Task: estimate the HSE06 result for an N vacancy near the interface of SiO2 on the polar faces of GaN (3.2 Å into the GaN from interface 2, the N face, (000-1), of GaN against SiO2, at a site bonded to 4 Ga) (remark: one site in one model; this method missed its lab check).
Answer: transition level above valence band of GaN (+1/-1) 2.98 eV, transition level below conduction band of GaN (+1/-1) 0.24 eV, transition level above valence band of amorphous SiO2 (+1/-1) 4.04 eV and transition level below conduction band of amorphous SiO2 (+1/-1) 3.43 eV

Q: What does r2SCAN+rVV10 give for a free-standing Hf0.5Zr0.5O2 slab (parent phase: tetragonal P42/nmc, orientation: (100), cation layers: 8) (indexed on a 3.6 × 3.6 × 5.2 Å cell, Hf and Zr in alternate planes, with 1 × (O added as a peroxide) on each face per 37 Å² cell) (remark: not checked against measurements; it may have no barrier to the lower form; only metastable)?
A: The mean cation Bader charge in cation layer 1 (counted from the face with the higher vacuum level) is 2.60 e, the mean cation Bader charge in cation layer 2 (counted from the face with the higher vacuum level) is 2.65 e, the mean cation Bader charge in cation layer 3 (counted from the face with the higher vacuum level) is 2.68 e, the mean cation Bader charge in cation layer 4 (counted from the face with the higher vacuum level) is 2.69 e, the mean cation Bader charge in cation layer 5 (counted from the face with the higher vacuum level) is 2.68 e and the mean cation Bader charge in cation layer 6 (counted from the face with the higher vacuum level) is 2.68 e.

Q: What does one-shot HSE06 on r2SCAN+rVV10 orbitals and geometries give for a free-standing (111) film of 6 cation layers cut from polar orthorhombic (Pca21) HfO2 (polar axis c, 1×2 cell, with 2 × (OH⁻ added on the positive face and H⁺ added on the negative face), doped with 2 La for Hf and 1 O vacancy per 90 Å² cell, dopants in the middle layers) (remark: not checked against measurements)?
A: The solution energy (taking up hexagonal La2O3 and giving off monoclinic HfO2) is 0.694 eV per La.

Task: estimate the ωB97M-V/SMD//B3LYP-D4 result for the aqueous cleavage of the Si-O bond of Si-OH at a corner of the cube Si8O12, whose other corners bear H (a cluster model of SiO2) by F⁻ (3 further explicit waters, etchant at 1 mol/L, associative path) (remark: this method missed its lab check; the change with temperature is unreliable).
Answer: Gibbs energy barrier at 80 °C (largest rise from the reactants or any minimum reached first) 121.8 kJ/mol and log10 of the Eyring rate per bond in s⁻¹ (80 °C, 1 mol/L of etchant) -5.2

Task: estimate the r2SCAN on HSE06 geometries result for an Ir-for-Si substitution in zinc-blende SiGe (an ordered alloy, charge 0, spin 1/2, about C3v symmetry, nucleus: Ir with 4 Ge at 2.38 to 2.39 Å, part of the defect and with the most spin).
Answer: net spin on the atom (in its Voronoi cell) 0.285 electrons

Q: What does harmonic transition-state theory on optB88-vdW//rev-vdW-DF2 give for the reaction CHC(C)O* → CCO* + CH* on Al/Ru-terminated RuAl(110) (remark: the same calculation in rev-vdW-DF2 missed its lab check on barriers)?
A: The log10 of the forward rate constant in s⁻¹ (200 °C) is 11.9, the log10 of the forward rate constant in s⁻¹ (300 °C) is 12.1, the log10 of the forward rate constant in s⁻¹ (400 °C) is 12.3 and the log10 of the backward rate constant in s⁻¹ (300 °C, per site at unit coverages) is 3.6.

Q: What does HSE06 on r2SCAN geometries give for an O atom (neighbours In at 2.05 Å (which has 4 O), In at 2.16 Å (5 O), In at 2.31 Å (6 O), In at 2.35 Å (6 O); 2.18 Å from the defect) at an O vacancy (charge +2; the missing O was bonded to 3 In and 1 Ga; nearest metals In at 2.4 Å, In at 2.4 Å, Ga at 2.5 Å, In at 2.6 Å and Ga at 3.1 Å) in amorphous In-Ga oxide (In:Ga = 1:1) (remark: such values missed their lab check; a learned potential made the glass; includes a lasting rearrangement of the glass)?
A: The quadrupole coupling C_Q of ¹⁷O is 1.79 MHz and the field-gradient asymmetry η is 0.64.

Task: estimate the LAK with a full core hole on r2SCAN geometries result for an O atom (neighbours Ga at 1.90 Å (which has 4 O), Ga at 1.90 Å (4 O), Ga at 2.01 Å (5 O), Zn at 2.22 Å (5 O); 2.72 Å from the defect) at an O vacancy (charge +2; the missing O was bonded to 2 Ga and 1 Zn; nearest metals Zn at 2.4 Å, Ga at 2.5 Å, Ga at 2.8 Å, Ga at 2.9 Å and Zn at 3.3 Å) in amorphous Ga-Zn oxide (Ga:Zn = 2:1) (1 eV broadening, energy scale calibrated to ZnO's measured peak) (remark: such values missed their lab check; a learned potential made the glass).
Answer: onset of the O K-edge absorption (where the cross-section reaches 0.25 Mb) 532.75 eV, centroid of the O K-edge absorption (over 528 to 548 eV) 538.79 eV, peak energy of the O K-edge absorption (1st of 4 peaks) 534.5 eV, peak energy of the O K-edge absorption (2nd of 4 peaks) 537.2 eV, peak energy of the O K-edge absorption (3rd of 4 peaks) 539.4 eV and peak energy of the O K-edge absorption (4th of 4 peaks) 542.9 eV